DFT results

With HSE06 hybrid DFT, we obtain for CsAc2F7 in Cmmm a calculated VBM–CBM gap of 7.6 eV.

With DFT (PBEsol), we obtain for SrAuN in P4/nmm a calculated VBM–CBM gap of 0.0 eV.

Calculations on the (001) PtAu8 surface in I4/mmm (d_slab = 4.1 Å) with DFT (PBEsol) yield a calculated VBM–CBM gap of 0.0 eV.

Calculations on UCuBi2 in P4/nmm with HISS (remark: not the ground state) yield a calculated VBM–CBM gap of 0.0 eV.

Calculations on InNbO3 in R-3 with r2SCAN+rVV10 yield a calculated VBM–CBM gap of 0.7 eV.

Calculations on a (110) surface slab of Nb4W3Mo4 (slab thickness of about 9 Å, indexed in the ordered cell, W atoms nearest the surface replaced with Cr) with HSEsol yield a calculated VBM–CBM gap of 0.0 eV.

With HSE06 hybrid DFT, we obtain for the (110) NbW surface in Amm2 (d_slab = 8.3 Å) a calculated VBM–CBM gap of 0.0 eV.

Calculations on the (100) surface of Au5Ag4In2 in Pbam (10.5 Å film) with HSE06 hybrid DFT yield a calculated VBM–CBM gap of 0.0 eV.

Calculations on the (11-20) surface of CuSiAsS in R3m (3.8 Å film) with HSE06 hybrid DFT yield a calculated VBM–CBM gap of 2.0 eV.

Calculations on the (110) PdNi2Al3 surface in P4/mmm (d_slab = 10.3 Å) with HSE06 hybrid DFT yield a calculated VBM–CBM gap of 0.0 eV.

Calculations on AgIn2Se3I in P1 with HSE06 hybrid DFT yield a calculated VBM–CBM gap of 1.3 eV.

With HISS, we obtain for a free-standing 2D crystal of TaPt2S3Se3 in Cm (2-layer slab) a calculated VBM–CBM gap of 0.0 eV.

Calculations on HfAg5 in P4/mmm with mBEEF yield a calculated VBM–CBM gap of 0.0 eV.

Calculations on Ti3InAl2 in P4/mmm with r2SCAN+SOC yield a calculated VBM–CBM gap of 0.0 eV.

With r2SCAN meta-GGA, we obtain for the (100) TlSbO4 surface in Cmmm (d_slab = 6.9 Å) a calculated VBM–CBM gap of 0.0 eV.

Calculations on the (110) surface of Ta3WMo2 in P4/mmm (6.8 Å film) with HSE06 hybrid DFT yield a calculated VBM–CBM gap of 0.0 eV.

With HSE06 hybrid DFT, we obtain for the (010) MgCd2ZnO4 surface in C2/m (d_slab = 7.9 Å) a calculated VBM–CBM gap of 1.1 eV.

With HSE12, we obtain for Y2S2Te in Immm a calculated VBM–CBM gap of 2.9 eV.

With HSE06 hybrid DFT, we obtain for InHBr in C2/m a calculated VBM–CBM gap of 2.5 eV.

Calculations on the (010) Cd3Se2Te surface in Imm2 (d_slab = 13.2 Å) with HSE06 hybrid DFT yield a calculated VBM–CBM gap of 1.8 eV.

With HSE06 hybrid DFT, we obtain for a (110) surface slab of Au2AgZn (thickness ≈ 10 Å, In substituted for the outermost Ag) a calculated VBM–CBM gap of 0.0 eV.

Calculations on a (110) surface slab of HfAgCuIn (thickness ≈ 14 Å, Li substituted for the outermost Ag) with DFT (PBEsol) yield a calculated VBM–CBM gap of 0.0 eV.

Calculations on Al5As4P in I-4 with MGGAC yield a calculated VBM–CBM gap of 2.3 eV.

Calculations on Cd2SeTe in P4/nmm with HSE06 hybrid DFT yield a calculated VBM–CBM gap of 0.0 eV.